First-principles data

Formula & System & Method & Remark & Quadrupole coupling C_Q of ¹⁷O [MHz] & Field-gradient asymmetry η \\
\hline
amorphous Ga-Zn oxide (Ga:Zn = 2:1) & O atom (bonded to 3 Ga and 1 Zn; to 2 Ga and 1 Zn without the defect; 2.08 Å from the defect) at an O vacancy holding two H (charge +2; as one H on metal and a hydroxyl; the missing O was bonded to 3 Ga; nearest metals Ga at 1.6 Å, Ga at 2.0 Å, Ga at 2.3 Å, Zn at 3.1 Å and Ga at 3.2 Å) & r2SCAN meta-GGA & such values missed their lab check; a learned potential made the glass & 4.06 & 0.66 \\